Calculated properties

[r2SCAN with the gap of HSE06, with independent particles] BaCa2Zn4ON4 (R-3m): extinction coefficient κ of the film at a wavelength of 193 nm = 1.11, optical constant n of the film at a wavelength of 193 nm = 2.39
[r2SCAN+rVV10 with the gap of HSE06, with independent particles] antimony oxychloride (SbOCl) (#148): extinction coefficient κ of the film at a wavelength of 193 nm = 1.31, optical constant n of the film at a wavelength of 193 nm = 2.17
[r2SCAN with the gap of HSE06, with independent particles] SrMgZnN2 (P-3m1): extinction coefficient κ of the film at a wavelength of 193 nm = 1.13, optical constant n of the film at a wavelength of 193 nm = 2.21
[r2SCAN with the gap of HSE06, with independent particles] CoFe2Se2S (#59): extinction coefficient κ of the film at a wavelength of 193 nm = 0.98, optical constant n of the film at a wavelength of 193 nm = 2.09
[r2SCAN with the gap of HSE06, with independent particles] Sr8Al4TaNb3O24 (Pm-3m): extinction coefficient κ of the film at a wavelength of 193 nm = 1.30, optical constant n of the film at a wavelength of 193 nm = 2.11